DFT-PBEsol predicts that InCu<sub>7</sub>O<sub>4</sub> (space group P2/m, No. 10) has a lattice constant a of 4.291 Å, a lattice constant b of 5.761 Å, a density of 6.241 g/cm³, a mean distance to the nearest neighbour of 1.889 Å, a β of the conventional cell of 100.7 ° and a shortest distance from Cu to its first shell of neighbours of 1.829 Å.
DFT-PBE predicts that TaNb<sub>4</sub>C<sub>5</sub> (space group C2/m, No. 12) has a formation energy of -0.64 eV/atom.
DFT-PBEsol predicts that KCs<sub>3</sub>BrICl<sub>2</sub> (space group P4/mmm, No. 123) (applied [001]–[100] shear of +4.5%) has a theoretical smallest direct gap of 4.077 eV.
PET-OMat-S (machine-learned potential) predicts that RhCuAl<sub>4</sub> (space group P4/mmm, No. 123) has a shear modulus (Hill average) of 44.82 GPa, a Young's modulus (Hill average) of 118.2 GPa, an elastic constant C11 of 182.5 GPa, an elastic constant C12 of 34.47 GPa, an elastic constant C13 of 89.74 GPa and an elastic constant C33 of 203.7 GPa.